Zr at the bcc Mo Σ5 (210)[001] symmetric tilt GB, solute coverage of one atom per 0.89 nm² by DFT (r2SCAN) (remark: this method missed its lab check) -> segregation energy at the most stable site, relative to a substitutional site in bulk Mo (negative = favorable segregation) -0.75 eV
ionizing collision of an electron with a free OsOF molecule producing OsO + F⁺ + 2e by r2SCAN-D4//ωB97X-D3(BJ) (remark: not checked against measurements; a ground state's spin is unsure; lacks the spin-orbit correction) -> thermochemical onset at 0 K 22.93 eV
aqueous AlF2(H2O)3-F, before any attack on the bond shown by the dash by ωB97M-V/SMD//B3LYP-D4 -> Wiberg bond index of the Al–F bond to the leaving group 0.47, q_IAO(central Al) 1.55 e, net atomic charge of the leaving F from IAO population analysis -0.71 e, E(HOMO) -11.857 eV, orbital energy of the possibly diffuse LUMO 0.502 eV
reduced-density amorphous InGaZnO4 (ρ = 5.53 g cm⁻³), O atom (bonded to 2 In and 2 Zn; 3.43 Å from the defect) at interstitial H (charge +1; as a hydroxyl; nearest metals Zn at 2.4 Å, In at 2.6 Å, In at 2.7 Å, Ga at 2.9 Å and In at 3.4 Å) by DFT (r2SCAN) (remark: not checked against measurements; a learned potential made the glass; includes a lasting rearrangement of the glass; without the cell's charged background, about 0.2 eV higher per unit of positive charge; with the core hole its sign may differ) -> O 1s BE shift (initial state only) vs. mean O BE of the defect-free film 0.34 eV, initial-state contribution to the O 1s binding energy shift, referenced to the same atom with no defect present -0.03 eV